DFT results

crystal & symmetry & system & theory & remark & result \\
\hline
TiGa7 & Fm-3m & -0.5% biaxial strain in the (001) plane & MACE-MPA-0 (machine-learned potential) & - & strain energy 0.273 meV/atom; mean in-plane stress σ∥ (positive = tensile) -0.517 GPa \\
Au2CuSn & R3m & - & BEEF-vdW & - & heat of formation 0.00 eV atom⁻¹ \\
C9H9NO2 & P-1, No. 2 & ε_biax = -1.2% in the (001) plane & r2SCAN+D3(BJ) & - & computed energy gap 3.13 eV \\
Hf2InTi2 & Pmmm, No. 47 & ε_biax = +1% in the (001) plane & PBEsol & doubtful & strain energy 1.361 meV/atom \\
titanium & P6/mmm, No. 191 & sheared by +2.4% between the [11-20] and [1-100] axes & AM05 & - & N(E) within ~0.2 eV of EF 1.006 states/eV per atom; mean magnitude of the group velocity on the Fermi surface 2.159 10⁵ m/s \\
As2La2O2TiZn & P-4m2, No. 115 & ε_[100] = -1.5%, uniaxial & PBEsol & - & computed energy gap 0.00 eV \\
ordered Hf0.2Ti0.8S2 & P-3m1, No. 164 & ε_biax = -1.5% in the (0001) plane & HSE06+D3(BJ) & - & computed energy gap 0.65 eV \\
ordered Cs0.5Rb0.5LiCdTe2 & C222, No. 21 & - & MN12-SX & - & computed minimum direct band gap 2.337 eV; hole effective mass (harmonic mean over directions) 0.511 m_e \\